Simulation summary

optB86b-vdW on r²SCAN geometries predicts that dissolved Os in TaN in P-6m2 (rich limits set by the pure elements or spontaneous vacancies, ignoring other compounds) (remark: not checked against measurements) has an equilibrium activation energy for diffusion by the interstitial mechanism, relative to its most stable site (Ta-rich limit) of 9.72 eV and an equilibrium activation energy for diffusion by the interstitial mechanism, relative to its most stable site (N-rich limit) of 12.39 eV.
RPBE on r²SCAN geometries gives Os impurity in TiC in Fm-3m (rich limits set by the pure elements or spontaneous vacancies, ignoring other compounds) (remark: not checked against measurements) an equilibrium activation energy for diffusion by the interstitial mechanism, relative to its most stable site (Ti-rich limit) of 7.72 eV and an equilibrium activation energy for diffusion by the interstitial mechanism, relative to its most stable site (C-rich limit) of 8.22 eV.
RPBE on r²SCAN geometries predicts that Rh impurity in MoN in Pnma (rich limits set by the pure elements or spontaneous vacancies, ignoring other compounds) (remark: not checked against measurements; the perfect host can distort, which makes this less sure; this route is in doubt) has an equilibrium activation energy for diffusion by the interstitial mechanism, relative to its most stable site (Mo-rich limit) of 6.46 eV and an equilibrium activation energy for diffusion by the interstitial mechanism, relative to its most stable site (N-rich limit) of 6.90 eV.
RPBE on r²SCAN geometries predicts that Be impurity in VN in P-6m2 (rich limits set by the pure elements or spontaneous vacancies, ignoring other compounds) (remark: not checked against measurements; a structure wasn't relaxed in its final electronic state) has an equilibrium activation energy for diffusion by the interstitial mechanism, relative to its most stable site (V-rich limit) of 4.74 eV and an equilibrium activation energy for diffusion by the interstitial mechanism, relative to its most stable site (N-rich limit) of 5.36 eV.
r2SCAN meta-GGA predicts that Li impurity in Ti in P6_3/mmc (remark: this method missed its lab check; this route is in doubt) has an equilibrium Ea for interstitial diffusion, from the ground-state site of 1.99 eV.
PBEsol on r²SCAN geometries gives Y impurity in Ta4N5 in I4/m (rich limits set by the pure elements or spontaneous vacancies, ignoring other compounds) (remark: not checked against measurements; this route is in doubt) an equilibrium activation energy for diffusion by the interstitial mechanism, relative to its most stable site (Ta-rich limit) of 5.46 eV and an equilibrium activation energy for diffusion by the interstitial mechanism, relative to its most stable site (N-rich limit) of 8.06 eV.
PBEsol on r²SCAN geometries predicts that Pd impurity in WN in Pm-3m (rich limits set by the pure elements or spontaneous vacancies, ignoring other compounds) (remark: not checked against measurements) has an equilibrium activation energy for diffusion by the interstitial mechanism, relative to its most stable site (W-rich limit) of 4.74 eV and an equilibrium activation energy for diffusion by the interstitial mechanism, relative to its most stable site (N-rich limit) of 5.50 eV.
PBEsol on r²SCAN geometries gives dissolved Ti in Ta2C in P-3m1 (rich limits set by the pure elements or spontaneous vacancies, ignoring other compounds) (remark: not checked against measurements; a lower, disordered structure isn't counted; this route is in doubt) an equilibrium activation energy for diffusion by the interstitial mechanism, relative to its most stable site (Ta-rich limit) of 8.90 eV and an equilibrium activation energy for diffusion by the interstitial mechanism, relative to its most stable site (C-rich limit) of 9.90 eV.
r2SCAN meta-GGA gives Cr impurity in Ti2N in P4_2/mnm (rich limits set by the pure elements or spontaneous vacancies, ignoring other compounds) (remark: not checked against measurements; this route is in doubt) an equilibrium activation energy for diffusion by the interstitial mechanism, relative to its most stable site (Ti-rich limit) of 3.47 eV and an equilibrium activation energy for diffusion by the interstitial mechanism, relative to its most stable site (N-rich limit) of 5.67 eV.
optB86b-vdW on r²SCAN geometries gives Ge impurity in NbN in P-6m2 (rich limits set by the pure elements or spontaneous vacancies, ignoring other compounds) (remark: not checked against measurements) an equilibrium activation energy for diffusion by the interstitial mechanism, relative to its most stable site (Nb-rich limit) of 8.03 eV and an equilibrium activation energy for diffusion by the interstitial mechanism, relative to its most stable site (N-rich limit) of 10.01 eV.
r2SCAN meta-GGA gives Na impurity in HfC in Fm-3m (rich limits set by the pure elements or spontaneous vacancies, ignoring other compounds) (remark: not checked against measurements) an equilibrium activation energy for diffusion by the interstitial mechanism, relative to its most stable site (Hf-rich limit) of 3.36 eV and an equilibrium activation energy for diffusion by the interstitial mechanism, relative to its most stable site (C-rich limit) of 4.80 eV.
optB86b-vdW on r²SCAN geometries predicts that Nb impurity in Mo3Si in Pm-3n (rich limits set by the pure elements or spontaneous vacancies, ignoring other compounds) (remark: not checked against measurements) has an equilibrium activation energy for diffusion by the interstitial mechanism, relative to its most stable site (Mo-rich limit) of 8.89 eV and an equilibrium activation energy for diffusion by the interstitial mechanism, relative to its most stable site (Si-rich limit) of 9.29 eV.